Simulation summary

LiRuGa2 in Fm-3m | PBEsol + Boltzmann transport with electron-phonon scattering (remark: the same calculation in r2SCAN missed its lab check) | phonon-limited electrical resistivity at 295 K 18.6 μΩ·cm | EMFP at 295 K (ρλ product / phonon-limited resistivity) 4.64 nm
I abstraction from adsorbed SiI2OC(CH3)(CHC(CH3)(O)), giving SiIOC(CH3)(CHC(CH3)(O))* + I*, on Co/Si-terminated CoSi(100) | harmonic transition-state theory on rev-vdW-DF2 (remark: this method missed its lab check on barriers; close to its periodic image, so may depend on the cell's size; only an estimate, as no saddle converged) | log10(k_rev/s⁻¹) at 300 °C, per site at unit coverages 8.1
O vacancy in an Ru(0001)–a-SiO2–Ru(0001) sandwich containing 1.1 surplus O atoms per nm², interface #1, 3.8 Å from the electrode's outermost atomic layer, in amorphous SiO2, CN = 2 (Si), 10.5×10¹³/cm² | LAK (remark: one site in one model; only its sign was checked against measurements) | change in electron barrier height, ΔΦB,n (positive = higher EWF) 0.04 eV
electron-attachment-induced cleavage of vapor-phase Rh(O)H2 into neutral RhH2 and the atomic oxygen anion | ωB97M-V//ωB97X-D3(BJ) (remark: not checked against measurements; unsure, as CCSD(T) disagrees) | thermochemical threshold Eth(0 K) 1.73 eV
the gas-phase dissociative ionization e⁻ + SnCl3(NMe2) → SnCl3 + NMe2⁺ + 2 e⁻ | ωB97M-V//ωB97X-D3(BJ) (remark: not checked against measurements; a ground state's spin is unsure; the ion is taken intact, though it has a lower isomer) | thermochemical threshold Eth(0 K) 11.30 eV
pristine Mo(110), C atom (bonded to O and 2 C, and to Mo of the surface) of intact adsorbed acetylacetone (enol), 0.89 nm⁻² coverage | r²SCAN ΔSCF on r²SCAN+rVV10 geometries (remark: its lab check passed, but had no case like this) | C 1s core-electron binding energy (CEBE) from EF on a scale anchored to one measured line 285.94 eV
gaseous GeHMe2Cl⁻, doublet, anion of: chlorodimethylgermane | ωB97X-D3(BJ) (remark: the ion is at best metastable) | Hirshfeld charge on Ge 0.12 e | Hirshfeld charge q of the H atom bonded only to the central Ge -0.14 e | sum of Hirshfeld atomic charges within each CH3 ligand -0.20 e | Hirshfeld charge on Cl -0.57 e | unpaired spin population on germanium from Hirshfeld analysis 0.61 | Hirshfeld spin on the terminal H bound directly to the central Ge 0.11
the reaction CH3C(C)CHC(C)CH3* → CH3C(C)CH* + CH3CC* on Ru(0001) precovered with 9.8 O per nm², 1.02 nm² cell | harmonic transition-state theory on rev-vdW-DF2 (remark: this method missed its lab check on clean surfaces' barriers; the barrier may be too high, as the path starts above the reactants' lowest state) | log10 kf(200 °C) in s⁻¹ -14.6 | log10 kf(300 °C) in s⁻¹ -9.8 | log10 kf(400 °C) in s⁻¹ -6.5 | log10(k_rev/s⁻¹) at 300 °C, per site at unit coverages -0.2
Si-terminated CoSi2(111) slab with Ga substituted at one Si site 1.5 Å below the surface | BEEF-vdW on rescaled rev-vdW-DF2 geometries (remark: the same calculation in rev-vdW-DF2 missed its lab check on pure metals; the thin clean slab is slightly more stable with its upper planes slid) | substitutional impurity formation energy (μ_Ga set by gaseous GaH3 minus 3/2 H2, μ_Si by bulk solid Si) -0.62 eV | energy of the impurity at this site relative to the same kind of site 6.1 Å deep (negative means more stable here) 0.07 eV
amorphous Si3N4 with 4.3 F and 4.3 NH per nm², etch step (*N)2SiF2 + COF2(g) → (*N)SiF3 + *N(COF) (COF2 breaking the Si-N back bond; once the site has reacted with 1 HF), at the Si that starts bonded to F at 1.58, F at 1.58, N at 1.72 and N at 1.74 Å, whose 1.72 Å bond breaks, 1.16 nm² cell | RPBE//r²SCAN+rVV10 (remark: not checked against measurements; one patch of a glass that a learned potential made; one site of one small amorphous model; the surface is metastable, as it has a lower form) | ΔE_ads prior to reaction (< 0 when bound) 0.03 eV | ΔEr for the best of the sites examined (separated reactants to product) -0.85 eV
a 2-atom Pd cluster on bare tetragonal W2N(001), of the β-Mo2N type, lowest flat-lying form | PBEsol (remark: the flat form may be barely stable, or a saddle; the surface is metastable, as it has a lower form) | shortest Pd-Pd bond length in the cluster 2.51 angstrom | shortest interatomic distance to W in the surface 2.57 angstrom | net atomic charge summed over the cluster, Bader method -0.61 e | total Hirshfeld spin moment of the cluster 0.0 Bohr magnetons | adhesion energy of the cluster to the support, without cluster relaxation energy (positive = attractive) 6.83 eV
clean GaN(10-10) surface, C atom (in C5H7O2; bonded to 3 H and C; one of 2 alike) of reacted acetylacetone (enol) (split into C5H7O2 (on Ga) and H (on N)), 1.01 nm⁻² coverage | HSE06 ΔSCF on r²SCAN+rVV10 geometries (remark: not checked against measurements; other products may be lower) | C 1s binding energy shift relative to C bonded to 3 H and C in gas-phase Hacac (1.50 Å from its heavy neighbor) -0.89 eV
non-crystalline In-Zn oxide of metal composition In:Zn = 1:2, Zn atom (bonded to 4 O at 1.96 to 2.00 Å) (the highest in coupling of 3 such), no defects, quench #1 | LAK on r²SCAN geometries (remark: such values missed their lab check; a learned potential made the glass) | zinc-67 quadrupolar coupling C_Q 23.2 MHz
the gas-phase dissociative ionization e⁻ + ZrS → Zr + S⁺ + 2 e⁻ | ωB97M-V//ωB97X-D3(BJ) (remark: not checked against measurements; a ground state's spin is unsure; spin-contaminated; an atom's spin-orbit lowering may be too small) | thermochemical threshold Eth(0 K) 15.84 eV
gaseous tris(N,N'-diisopropylformamidinato)indium (In(iPr-fmd)3), C atom (bonded to H, N and 2 C; one of 6 alike), isolated molecule | HSE06 ΔSCF on r²SCAN+rVV10 geometries (remark: its lab check passed, but lacked some of these elements) | carbon 1s ionisation energy referred to the vacuum level and calibrated against one measured line 290.93 eV | C 1s chemical shift referenced to the carbon atom bonded to 4 H in the free CH4 molecule 0.08 eV
interstitial hydrogen in amorphous indium gallium zinc oxide (In:Ga:Zn = 1:4:1), independent structural model 3 with 174 atoms | HSE06 (relaxed in HSE06) (remark: a learned potential made the glass; not checked against measurements; the RPA puts such levels lower in energy) | charge transition level ε(+1/-1) below the CBM using the lowest-energy site of each charge state (-1 state restricted to the hydride) -0.25 eV | energy separation EC − ET for the +1/-1 transition between the lowest-energy sites of the two charge states -0.16 eV
InH2(NH3) + H channel of gas-phase InH3(NH3) dissociation | CCSD(T)//ωB97X-D3(BJ) (remark: not checked against measurements) | bond dissociation energy (BDE) at 0 K 3.18 eV
shorted capacitor of wurtzite Al0.67Sc0.33N (0001) on Ti-ended TiN(111) and under Ru(0001), 8 cation planes thick, ordered alloy with zigzag chains of the rarer cation, rock-salt TiN and hcp Ru strained to fit the film, abrupt single-domain model | PBEsol with a finer k-mesh on r²SCAN+rVV10 geometries (remark: not checked against measurements; the bottom electrode is strained by up to 5.6%) | energy difference between polarization states (up minus down) -1.46 J/m2
α-quartz SiO2(0001) with a geminal silanol density of 9.7 nm⁻², F atom (bonded to O of the surface; accepting an H bond from O) of reacted F2 (split into FHO (with OH from the slab, with no bond to the surface) and F (on Si)), 0.70 nm⁻² coverage | HSE06 ΔSCF on r²SCAN+rVV10 geometries (remark: its lab check passed, but had no case like this; other products may be lower; less sure, as electrons probably drifted into a level that the hole pulls down) | binding energy Eb of the fluorine 1s level with respect to the vacuum level of the surface without adsorbates (calibrated to one measured line) 693.13 eV
(2×1) Si(100) with H on every dimer atom, one each, etch step F2(g) → F (on a further Si and a further Si) + F (on the site's own Si), with the surface's Si-Si parted (the first reaction of F2 near the Si-Si back bond of (*Si)2SiF2; once the site has reacted with 1 HF), 1.18 nm² supercell | RPBE//r²SCAN+rVV10 (remark: not checked against measurements) | energy change from the separated reactants to the product -4.92 eV
tetragonal (P42/nmc) Hf0.5Zr0.5O2 with Sr on 3.12% of the cation sites and compensating vacancies on 1.56% of the O sites, clamped to the polar phase's (001) plane at -3% biaxial strain, in its own lowest orientation, one quasi-random Zr16Hf15SrO63 cell | PBEsol (remark: not checked against measurements) | short lattice constant of the pseudocubic cell 4.889 angstrom | intermediate-length cell edge in the pseudocubic setting 5.095 angstrom | largest pseudocubic lattice parameter 5.230 angstrom
gaseous MgC16H34N4, the monomer of Mg2(iPr-amd)4, from the crystal with space group C2/c, 2 formula units per primitive cell | rev-vdW-DF2 | μ 0.07 D
GaAl7N8 in Cm, interstitial O, an ordered alloy | DD-RSH-CAM (remark: a lower state may be missing; this method missed its lab check) | maximum stable charge state 1 e | lowest thermodynamically stable charge state -2 e
B11 TiAu in P4/nmm, structure optimized with r2SCAN | HSE06 | ⟨vF⟩ 5.83 ×10⁵ m/s
amorphous Al2O3 surface with an OH density of 7.2 nm⁻², reaction O-H* + MoCl5 → O-MoCl4* + HCl at a full inhibitor layer of benzenethiol (bound by PhSH + OH* → C6H5S* + H2O; 2.7 per nm²), A = 1.11 nm², P = 10 Pa | transition-state theory on optB88-vdW//r²SCAN+rVV10 (remark: not checked against measurements; from a constrained structure, not a true saddle; one patch of a glass that a learned potential made; the separated products may be too high; the slab has a lower form; with estimated vibrations) | log10 of the net rate per site in s⁻¹ at 250 °C, for this reaction in the absence of competing ones -3.3 | log10 of the net rate per site in s⁻¹ at 400 °C, for this reaction in the absence of competing ones -2.3 | log10 of the net rate per site in s⁻¹ at 550 °C, for this reaction in the absence of competing ones -2.3
Si3N4/Si(001) interface with a nearby nitrogen vacancy, 3.2 Å deep in the a-Si3N4 layer measured from interface 1, bonded to 3 Si | r2SCAN (remark: one site in one model; shallow levels aren't counted; the defect moves or rebonds away from this site) | stable charge state q for EF = EV (Si) 1 e | thermodynamically stable charge state for EF at the Si CBM -1 e
Si in place of Hf at the 180° domain wall on (100) in polar orthorhombic (Pca21) Hf0.5Zr0.5O2, with the tetragonal pattern kept and the polar layers in register, cations ordered in planes that alternate along c, charge 0, defect at (0, 0, 0) of the non-polar parent's cell, one defect per 51 Å² of wall, wall moving with oxygen staying in its cation tetrahedron | PBEsol on r²SCAN+rVV10 geometries (remark: not checked against measurements; the defect partly reverses its neighbours; the wall slides freely from some places; the fixed cell favours places midway through a step; depends on the cell's width) | largest overall uphill energy for the domain wall to get past the defect, easier of the two directions 0.619 eV | highest overall energy barrier for domain-wall motion past the defect in the harder direction 0.635 eV
the gas-phase reaction Ir(acac)(CO)2 → Ir(acac)(CO) + CO, acac: acetylacetonato | a collision-limit estimate on CCSD(T)//PBE0-D3(BJ) (remark: not checked against measurements) | upper bound on log10(k∞/s⁻¹) at 200 °C -12.9 | upper bound on log10(k∞/s⁻¹) at 300 °C -7.4 | upper bound on log10(k∞/s⁻¹) at 400 °C -3.6
bulk FeCl2 in C2/m, etch reaction FeCl2(s) + Hacac(g) → FeCl(acac)(g) + HCl(g) | RPBE//r²SCAN+rVV10 (remark: only r2SCAN+rVV10 has a lab check's verdict) | overall ΔE per removed atom 0.57 eV
reaction SiH3Cl* → SiH2Cl* + H* on Si-terminated ZrSi2(021) (axes c < a < b) | RPBE//rev-vdW-DF2 (remark: not checked against measurements) | ΔrE for separately adsorbed species -1.06 eV
non-crystalline In–Ga–Zn oxide with [In]:[Ga]:[Zn] = 3:1:2, O atom (bonded to 1 In and 2 Zn; 3.89 Å from the defect) at interstitial H (charge -1; as a hydroxyl; nearest metals Zn at 2.5 Å, Ga at 2.6 Å, Zn at 2.6 Å, Zn at 2.6 Å and In at 2.7 Å) | HSE06 on r²SCAN geometries (remark: such values missed their lab check; a learned potential made the glass; it may ionize in a larger cell; metals trap two of the electrons, and in HSE06 such forms are almost never as stable as charge +1; includes a lasting rearrangement of the glass) | ¹⁷O NMR quadrupolar coupling parameter C_Q 4.35 MHz
amorphous In-Ga-Zn oxide (In:Ga:Zn = 2:3:1), O atom (bonded to 2 Ga and 1 Zn; 3.37 Å from the defect) at an O vacancy holding one H (charge -1; as H on metal; the missing O was bonded to 1 In and 2 Ga; nearest metals Ga at 2.0 Å, In at 2.1 Å, Ga at 2.2 Å, Ga at 2.6 Å and Ga at 3.4 Å) | LAK on r²SCAN geometries (remark: such values missed their lab check; a learned potential made the glass; it may ionize in a larger cell; metals trap two of the electrons, and in HSE06 such forms are almost never as stable as charge +1) | ¹⁷O NMR quadrupolar coupling parameter C_Q 3.89 MHz